| Compound | Symmetry | System | Functional | Remark | Result |
|---|---|---|---|---|---|
| NH₃/Ru(0001) | - | - | r2SCAN+rVV10//rev-vdW-DF2 | the same calculation in rev-vdW-DF2 missed its lab check | adsorption energy E_ads (negative = bound) -1.30 eV |
| gas-phase abstraction Ir(MeCp)(chd) + CH3 → Ir(cyclo[C(CH2)CHCHCHCH])(chd) + CH4 | - | chd: 1,3-cyclohexadiene | transition-state theory with Eckart tunneling on ωB97M-V//ωB97X-D3(BJ) | not checked against measurements | high-pressure-limit log₁₀(reaction efficiency per collision) at 100 °C -10.1; high-pressure-limit log₁₀(reaction efficiency per collision) at 200 °C -9.1; high-pressure-limit log₁₀(reaction efficiency per collision) at 300 °C -8.4; high-pressure-limit log₁₀(reaction efficiency per collision) at 400 °C -7.8 |
| α-Ga₂O₃ | R-3c, rhombohedral | Liᵢ, charge +1, no free-carrier scattering, 1e20 defects/cm³ | PBEsol (partly with r2SCAN force constants) + T-matrix and Boltzmann transport | the same calculation in r2SCAN missed its lab check on dopants that give free carriers; the defect's scattering is probably a little low | mean phonon scattering rate at 1.5 THz due solely to defect-induced IFC changes 0.68 ns⁻¹; mean phonon scattering rate at 2 THz due solely to defect-induced IFC changes 2.2 ns⁻¹; mean phonon scattering rate at 3 THz due solely to defect-induced IFC changes 19 ns⁻¹; mean phonon scattering rate at 4 THz due solely to defect-induced IFC changes 59 ns⁻¹; mean phonon scattering rate at 6 THz due solely to defect-induced IFC changes 52 ns⁻¹; mean phonon scattering rate at 8 THz due solely to defect-induced IFC changes 95 ns⁻¹ |
| amorphous HfO₂ with no terminating surface groups | - | reaction [C4H9S]* + MoO2Cl2 → Cl* + [C4H9S]MoO2Cl at a full inhibitor layer of butanethiol (bound by BuSH → C4H9S* + H*; 0.8 per nm²), 1.19 nm² cell | rev-vdW-DF2//r2SCAN+rVV10 | not checked against measurements; in the adsorbed product the ligand only bridges to the surface; one patch of a glass that a learned potential made | reaction energy from the separated reactants to the adsorbed products -1.55 eV |
| Si impurity at the Σ5 (210)[001] symmetric tilt grain boundary in face-centered cubic Ir | - | substituting on the most open Ir site, one solute atom per 0.83 nm² | r2SCAN | this method missed its lab check | E_seg vs. substitutional solute in bulk Ir (E_seg < 0: segregation favored) 0.28 eV |
| gas-phase dissociative ionization e⁻ + PH2(OSiMe3) → PH2⁺ + OSiMe3 + 2 e⁻ | - | - | CCSD(T)//ωB97X-D3(BJ) | not checked against measurements | E_th (thermochemical, 0 K) 13.78 eV |
| m-Hf₀.₅Zr₀.₅O₂ (001) slab in vacuum (P21/c, 6 cation layers) | - | Hf and Zr in alternate planes, bare | LDA on r2SCAN+rVV10 geometries | not checked against measurements | surface energy γ (mean of both faces) 1.9 J m⁻²; E_rel (reference: bulk monoclinic P21/c) 527.7 meV per cation; energy of the uncleaved crystal above the bulk monoclinic phase (space group P21/c) 0.3 meV per cation; magnitude of the vacuum-level step across the film 0.08 eV |
| diamond-cubic Ge | - | (S_{Ge}–Oᵢ) defect complex, at the measured lattice, charge 0, C1 symmetry, local vibrational mode: the highest of 4, an asymmetric Ge-O-Ge stretch | PBEsol | - | harmonic vibrational frequency (64-site supercell, single k-point) 787 1/cm |
| silicon dangling bond back-bonded to three nitrogen atoms near the interface of Si₃N₄ on polar GaN faces | - | 1.0 Å into the amorphous Si3N4 from interface 2, the N face, (000-1), of GaN against Si3N4, total charge +1, reaction: Si-H + H on an anion → bare Si + H2 | r2SCAN + transition-state theory with a kT/h prefactor | one path at one site in one model; the bonds that change differ from those named; not checked against measurements | decadic logarithm of the forward rate constant in 1/s, corrected for zero-point energy, at 125 °C -9.0; decadic logarithm of the forward rate constant in 1/s, corrected for zero-point energy, at 400 °C 0.2; log10 of the backward rate constant in s⁻¹, including ZPE correction, at 125 °C 7.8; log10 of the backward rate constant in s⁻¹, including ZPE correction, at 400 °C 10.1 |
| a 5-layer stack of BN in Ab Ca Bc Cb Ba stacking | - | sites lettered from the bottom, anions in capitals | LDA | not checked against measurements; the LDA lacks long-range dispersion | binding energy per pair of adjacent layers 10.24 meV/Å² |
| reaction Rh(cod)(Cp)* → Rh(cyclo[CH2CH2CHCHCH2CHCHCH])(Cp)* + H* on Rh(111) precovered with 3.8 NH per nm² | - | 1.57 nm² cell, cod: 1,5-cyclooctadiene | harmonic transition-state theory on r2SCAN+rVV10//rev-vdW-DF2 | the same calculation in rev-vdW-DF2 missed its lab check on clean surfaces' barriers; any barrier to entering the layer is left out; the slab's lower magnetic state isn't used; may be too fast, as any rise to the separated fragments isn't counted | base-10 logarithm of the reaction probability per incident gas molecule at 300 °C, if not blocked by the layer 0.0 |
| Ni(iPr-dad)2 adsorbed on Ni/Si-terminated NiSi(111) | - | iPr-dad: 1,4-diisopropyl-1,4-diazabutadiene | rev-vdW-DF2 | - | minimum adsorbate–surface C–Si distance 2.04 Å; minimum adsorbate–surface N–Si distance 1.86 Å; longest intra-adsorbate C-C bond length 1.54 Å; max. Ni-N bond length (adsorbate) 2.12 Å; max. C-N bond length (adsorbate) 1.52 Å |
| step Al(N(CH₃)₂)Cl₂* → AlCl₂* + N(CH₃)₂* on the Al/Ir-terminated IrAl(110) surface | - | - | rev-vdW-DF2 | this method missed its lab check | activation energy from the adsorbed reactant 0.89 eV; E_a,app (from the gas-phase reactant) -1.67 eV |
| formation of [GeCl₄(OH)₂]²⁻(aq) and H⁺(aq) from [GeCl₄(OH)(H₂O)]⁻(aq) | - | - | LC-ωPBE-D3(BJ)/SMD//B3LYP-D4 with no outer waters and a literature proton hydration energy | the same calculation in ωB97M-V/SMD missed its lab check; the method's mean absolute error on like measurements is 4.1 log units | −log₁₀ K_a (T = 25 °C) 5.9 |
| OH- and H-passivated Si(100)-2×1 with one of each per dimer, lined up on opposite sides of the dimer row | - | reaction O-H* + SiH(NMe2)3 → O-SiH(NMe2)2* + HNMe2 (first ligand exchange), 1.18 nm² cell | HSE06-D3(BJ)//r2SCAN+rVV10 | its k-points omit Γ, so the gap may be too wide | calculated initial band gap E_g of the thin slab with its surface states 1.99 eV; highest occupied level of the slab relative to the vacuum level before the reaction -5.25 eV; E_LUMO of the slab vs. vacuum (before the step) -3.26 eV; calculated band gap of the thin slab at the transition state (surface states included) 1.95 eV; calculated final-state band gap E_g of the thin slab (with surface states, without any gas-phase product) 1.99 eV; slab HOMO energy vs. vacuum after reaction (any gas-phase product removed) -4.79 eV |
| gas-phase reaction ZnEt2 + HF → ZnEtF + C2H6 | - | - | CCSD(T)//PBE0-D3(BJ) | not checked against measurements; the barrier from the reactants' complex may be much higher | single-step enthalpy barrier at 298 K from separated reactants 34.9 kJ/mol |